Crystal, Space group, System, Functional, Remark, Result
Au4Sn2Sb, P21/m, "Ag atom occupying an Au lattice site (7-fold site), 1-in-16 replacement", PBEsol, -, density of states within about 0.4 eV of the Fermi level 0.419 states/eV per atom
Sc5GeTe5, P-1, "Br atom occupying a Te lattice site (site 3 of 3), 1-in-15 replacement", HSEsol, -, density of states within about 0.4 eV of the Fermi level 0.293 states/eV per atom
CaMg2Cu4, I4/mmm, "neutral Ca vacancy, 28-atom cell", AM05, -, density of states within about 0.4 eV of the Fermi level 0.362 states/eV per atom
La2Zn3Al6, P31m, "Hf atom occupying a La lattice site, 1-in-6 replacement", HSE06, -, density of states within about 0.4 eV of the Fermi level 0.214 states/eV per atom
rutile IrO2, -, "Mn atom occupying an Ir lattice site, 1-in-8 replacement", r2SCAN, -, density of states within about 0.4 eV of the Fermi level 0.422 states/eV per atom; spin polarisation near the Fermi level 6.16 %; net spin moment of the cell 1.564 μB; largest spin moment on one atom 2.588 μB
ordered Sr0.125Ca0.875, Fm-3m, "Ba atom occupying a Sr lattice site, 1-in-4 replacement", r²SCAN+SOC, -, density of states within about 0.4 eV of the Fermi level 1.123 states/eV per atom
Zr7In, Fm-3m, -, SOGGA11, -, density of states within about 0.4 eV of the Fermi level 1.426 states/eV per atom
Mg4Ta3TiN8, R-3m, "neutral Mg-site vacancy (site 1 of 2), supercell size: 32 atoms", PBEsol, -, density of states within about 0.4 eV of the Fermi level 0.237 states/eV per atom
SrIr2GaSn, P4/nmm, "neutral C in an interstitial position, supercell size: 30 atoms", HSE06, -, density of states within about 0.4 eV of the Fermi level 0.363 states/eV per atom
Pt2Si3, P63/mmc, "As substituting for Si (6-fold site), 1 in 24", r2SCAN, -, density of states within about 0.4 eV of the Fermi level 0.282 states/eV per atom
NbWMo2Co12, Imm2, "neutral antisite Mo on the Co sublattice (site 1 of 6), supercell size: 32 atoms", r2SCAN, -, density of states within about 0.4 eV of the Fermi level 0.690 states/eV per atom; spin polarisation near the Fermi level -12.76 %; net spin moment of the cell 12.86 μB; largest spin moment on one atom 1.021 μB
PdAl, P213, "Mn atom occupying a Pd lattice site, 1-in-32 replacement", PBEsol, -, density of states within about 0.4 eV of the Fermi level 0.261 states/eV per atom; spin polarisation near the Fermi level -14.90 %; net spin moment of the cell 3.377 μB; largest spin moment on one atom 3.125 μB
La2Pt3AgSn4, P-4m2, "neutral Sn vacancy (site 1 of 3), 30-atom cell", HSE06, -, density of states within about 0.4 eV of the Fermi level 0.400 states/eV per atom
TiMo8, I4/mmm, "neutral H in an interstitial position, supercell size: 27 atoms", GAM, -, density of states within about 0.4 eV of the Fermi level 0.523 states/eV per atom
PdNi2Ge4, R-3m, "Cu atom occupying a Ni lattice site, 1-in-8 replacement", HSE06, -, density of states within about 0.4 eV of the Fermi level 0.273 states/eV per atom
La2BiO2, I4/mmm, "Ca substituting for La, 1 in 10", HSE06, -, density of states within about 0.4 eV of the Fermi level 0.147 states/eV per atom
La4InGa2, R-3m, "Mg atom occupying an In lattice site, 1-in-4 replacement", LDA, -, density of states within about 0.4 eV of the Fermi level 0.949 states/eV per atom
Y8PtGe3Te4, R-3m, "neutral Te-site vacancy (site 2 of 2), supercell size: 32 atoms", r²SCAN+SOC, -, density of states within about 0.4 eV of the Fermi level 0.439 states/eV per atom
LaPdTl, P31m, "Hg atom occupying a Tl lattice site, 1-in-9 replacement", HSE06, -, density of states within about 0.4 eV of the Fermi level 0.547 states/eV per atom
Zr3Pd2Zn, P4mm, -, HSE06, -, density of states within about 0.4 eV of the Fermi level 0.629 states/eV per atom
Zr4CuP, P4/mcc, "neutral Cu vacancy, 24-atom cell", MVS, -, density of states within about 0.4 eV of the Fermi level 0.795 states/eV per atom
ScHf2Fe9, R-3m, "neutral antisite Hf on the Fe sublattice (site 2 of 3), supercell size: 36 atoms", PBEsol, doubtful: it relaxed to a cell whose proportions differ from the given one's by over 8%, density of states within about 0.4 eV of the Fermi level 1.034 states/eV per atom; spin polarisation near the Fermi level -7.59 %; net spin moment of the cell 34.67 μB; largest spin moment on one atom 1.745 μB
MoPtNi4, F-43m, "neutral Pt-site vacancy, supercell size: 24 atoms", HSE06, -, density of states within about 0.4 eV of the Fermi level 0.673 states/eV per atom
MnPdNi6, P-6m2, -, PBEsol, -, density of states within about 0.4 eV of the Fermi level 1.312 states/eV per atom; spin polarisation near the Fermi level -39.67 %; largest spin moment on one atom 3.184 μB
Mo3VS6Se2, Pm, "neutral antisite Se on the S sublattice (site 2 of 6), supercell size: 24 atoms", r²SCAN+D3(BJ), -, density of states within about 0.4 eV of the Fermi level 0.310 states/eV per atom
VNbO4, Cm, "neutral antisite vanadium on the Nb sublattice (site 2 of 2), supercell size: 36 atoms", r2SCAN, -, density of states within about 0.4 eV of the Fermi level 0.160 states/eV per atom; spin polarisation near the Fermi level 86.96 %; net spin moment of the cell 12 μB; largest spin moment on one atom 1.541 μB
Y2ScGa2, P4/mbm, "In substituting for Ga, 1 in 12", PBEsol, -, density of states within about 0.4 eV of the Fermi level 1.038 states/eV per atom
V2MoIr, Fm-3m, "Pt atom occupying an Ir lattice site, 1-in-8 replacement", HSE06, -, density of states within about 0.4 eV of the Fermi level 0.818 states/eV per atom
PbSnRu2O6, R3, -, OFR2, -, density of states within about 0.4 eV of the Fermi level 0.537 states/eV per atom; spin polarisation near the Fermi level -45.72 %; largest spin moment on one atom 0.772 μB
Y2TaPt4Ge3, C222, "Fe atom occupying a Pt lattice site (site 3 of 3), 1-in-12 replacement", r2SCAN, -, density of states within about 0.4 eV of the Fermi level 0.586 states/eV per atom
Fe2Al3Si, Fd-3m, "As atom occupying an Al lattice site, 1-in-12 replacement", r²SCAN+rVV10, -, density of states within about 0.4 eV of the Fermi level 0.505 states/eV per atom
MnCoGe, P31m, "neutral Ge-site vacancy (next to 3 Co and 6 Mn), supercell size: 27 atoms", rev-vdW-DF2, -, density of states within about 0.4 eV of the Fermi level 0.727 states/eV per atom; spin polarisation near the Fermi level -25.10 %; net spin moment of the cell 35.58 μB; largest spin moment on one atom 3.197 μB